Crystal & Space group & Functional & Result \\
\hline
Sc3O3(BO3) & Cm & at 0 K, r2SCAN & max. clamped EO coefficient rij 4.41 pm/V; constant-strain EO figure of merit n³r in the most favorable direction 31.5 pm/V; maximum clamped EO figure of merit n³r/εr (εr in the field direction) 2.56 pm/V \\
Au2S3 & C2 & at 0 K, r2SCAN+rVV10 & max. clamped EO coefficient rij 6.57 pm/V; highest clamped EO figure of merit n³r 134.3 pm/V; clamped n³r/ε in the optimal direction (ε parallel to the applied field) 16.80 pm/V \\
ZnGaAlS4 & I-4 & at 0 K, r2SCAN & max. clamped EO coefficient rij 2.34 pm/V; maximum clamped EO figure of merit n³r/εr (εr in the field direction) 3.39 pm/V; constant-strain EO figure of merit n³r in the most favorable direction 26.9 pm/V \\
PbPr2Se4 & I-42d & at 0 K, r2SCAN+rVV10 & max. clamped EO coefficient rij 1.95 pm/V; constant-strain EO figure of merit n³r in the most favorable direction 65.0 pm/V; maximum clamped EO figure of merit n³r/εr (εr in the field direction) 1.66 pm/V \\
Ba(SH)I & P63mc & at 0 K, r2SCAN+rVV10 & max. clamped EO coefficient rij 4.20 pm/V; highest clamped EO figure of merit n³r 24.2 pm/V; clamped n³r/ε in the optimal direction (ε parallel to the applied field) 3.95 pm/V \\
CdAsP & Pna21 & at 0 K, r2SCAN & max. clamped EO coefficient rij 2.75 pm/V; clamped n³r/ε in the optimal direction (ε parallel to the applied field) 7.11 pm/V; highest clamped EO figure of merit n³r 86.0 pm/V \\
Ga2TeS2 & I41md & at 0 K, r2SCAN & max. clamped EO coefficient rij 1.43 pm/V; maximum clamped EO figure of merit n³r/εr (εr in the field direction) 2.59 pm/V; constant-strain EO figure of merit n³r in the most favorable direction 18.8 pm/V \\
defect chalcopyrite HgGa2S4 & - & at 0 K, r2SCAN & max. clamped EO coefficient rij 5.87 pm/V; maximum clamped EO figure of merit n³r/εr (εr in the field direction) 7.80 pm/V; constant-strain EO figure of merit n³r in the most favorable direction 87.5 pm/V \\